TaPd5Al4 [P4/mmm], (101) surface, 11.6 Å film by DFT (r2SCAN) -> mean distance to the nearest neighbour 2.584 Å, distance between the film's outermost nuclei 11.30 Å, shortest distance between two atoms 2.518 Å
Cr2B [I4/mcm] by WC -> density of states within about 0.4 eV of the Fermi level 0.831 states/eV per atom